Calculated properties

amorphous In-Zn-O with In:Zn = 1:2, Zn atom (bonded to 4 O; 3.75 Å from the defect) at an O vacancy holding one H (charge +1; as H on metal; the missing O was bonded to 3 In and 2 Zn; nearest metals Zn at 1.9 Å, In at 2.1 Å, In at 2.5 Å, In at 2.7 Å and Zn at 2.7 Å) | r2SCAN (remark: not checked against measurements; a learned potential made the glass; without the cell's charged background, about 0.2 eV higher per unit of positive charge; with the core hole its sign may differ) | initial-state ΔBE(Zn 1s) vs. the Zn mean in the defect-free film 0.44 eV | Zn 1s binding energy shift without final-state effects, relative to the same atom in the absence of the defect 0.41 eV